First-principles data

## cubic AlAs
GW (G0W0 from PBEsol) results
calculated bandgap: 1.90 eV
lab value: band gap = 2.17 eV (300 K)

## Na6SbBi [P-6m2, hexagonal]
HSE06@PBE results
calculated largest energy gap near the Fermi level: 0.603 eV
calculated E_gap (HOMO-LUMO): 0.603 eV

## AlLiBr4(100) slab [Cmmm, orthorhombic], 16.8 Å film
PW91 results
remark: doubtful: it includes the strain energy of another functional's geometry
surface energy per unit area: 0.33 J/m2

## GaB4P5 [Cm], neutral Ga-on-P antisite (site 1 of 5), 30-atom cell, from the pure elements
GGA-PBE results
remark: doubtful: it includes the strain energy of another functional's geometry
defect formation enthalpy ΔH_f: 2.45 eV

## orthorhombic NiGe(001) slab [Pnma, orthorhombic], 5.7 Å film
GGA-PBE results
density of states within about 0.2 eV of the Fermi energy: 0.555 states/eV per atom

## ordered CdI1.5Cl0.5 [R-3m, rhombohedral], two-dimensional structure, 1 layer
MS2 results
IP: 6.53 eV

## Al2GaAs3 [P3m1, trigonal], neutral V_{As} defect (next to 3 Al and 1 Ga), under +1% of biaxial strain in the (0001) plane ({111} on the underlying cubic axes), 54-atom cell, from the pure elements
PET-OMat-S+D3(BJ) (machine-learned potential) results
defect formation enthalpy ΔH_f: 3.66 eV

## ordered Cs0.5Li0.5Cl [P4/nmm, tetragonal]
SevenNet-0 (machine-learned potential) results
enthalpy of formation: -1.96 eV/atom

## A15 GaNb3, Sb_{Ga} defect, 1 in 8
GGA-PBE results
density of states within about 0.4 eV of the Fermi energy: 1.189 states/eV per atom

## Ti3CN2 [P-3m1], neutral Ti vacancy (next to 3 C and 3 N), 24-atom cell, from the pure elements
AM05 results
remark: doubtful: it includes the strain energy of another functional's geometry
defect formation enthalpy ΔH_f: 6.08 eV

## Pd [Fm-3m], (001) surface, 7.9 Å film
MEAM (force field) results
surface energy per unit area: 1.73 J/m2
lab value: Pd (fcc, Fm-3m): mean surface energy = 2.1 J/m²

## Cd2Li4SiGeO8 [C2, monoclinic]
PBE+D3 results
m_e*: 0.44 mₑ